With DFT-r2SCAN, we obtain for Al2Hf5N3 in R-3m (remark: metallic, and in good metals electrons carry most of the heat) a Pugh's ratio B/G of 1.38, a compressional wave velocity of 5.66 km/s, a S-wave velocity VS of 3.43 km/s, a mean sound velocity vm of 3.79 km/s, a TD of 460 K and a κL,min of 1.2 W/(m K).
Calculations on CuMnV4O12 in C2 with r2SCAN+U yield a Pugh's ratio B/G of 2.13, a compressional wave velocity of 5.42 km/s, a S-wave velocity VS of 2.91 km/s, a mean sound velocity vm of 3.25 km/s, a TD of 407 K and a κL,min of 1.1 W/(m K).
With DFT-r2SCAN, we obtain for MgIrIn2 in Cmcm (remark: metallic, and in good metals electrons carry most of the heat) a Pugh's ratio B/G of 3.21, a compressional wave velocity of 3.79 km/s, a S-wave velocity VS of 1.78 km/s, a mean sound velocity vm of 2.00 km/s, a TD of 219 K and a κL,min of 0.55 W/(m K).
With DFT-r2SCAN, we obtain for BaPt6Ga4 in P-6m2 (remark: metallic, and in good metals electrons carry most of the heat) a Pugh's ratio B/G of 3.47, a compressional wave velocity of 3.94 km/s, a S-wave velocity VS of 1.80 km/s, a mean sound velocity vm of 2.03 km/s, a TD of 234 K and a κL,min of 0.63 W/(m K).
With r2SCAN+U, we obtain for MnFe3Sb2(PO4)6 in P1 a Pugh's ratio B/G of 1.66, a compressional wave velocity of 5.07 km/s, a S-wave velocity VS of 2.93 km/s, a mean sound velocity vm of 3.25 km/s, a TD of 410 K and a κL,min of 1.1 W/(m K).
Calculations on CaCr2P2 in I4/mmm with DFT-r2SCAN (remark: metallic, and in good metals electrons carry most of the heat) yield a Pugh's ratio B/G of 1.81, a compressional wave velocity of 5.36 km/s, a S-wave velocity VS of 3.03 km/s, a mean sound velocity vm of 3.37 km/s, a TD of 387 K and a κL,min of 0.95 W/(m K).
With DFT-r2SCAN, we obtain for BaZn(SO4)2 in P-3 a Pugh's ratio B/G of 1.44, a compressional wave velocity of 4.65 km/s, a S-wave velocity VS of 2.79 km/s, a mean sound velocity vm of 3.09 km/s, a TD of 388 K and a κL,min of 1.0 W/(m K).
With DFT-r2SCAN, we obtain for InIrO4 in I41md a Pugh's ratio B/G of 3.20, a compressional wave velocity of 5.78 km/s, a S-wave velocity VS of 2.71 km/s, a mean sound velocity vm of 3.05 km/s, a TD of 400 K and a κL,min of 1.2 W/(m K).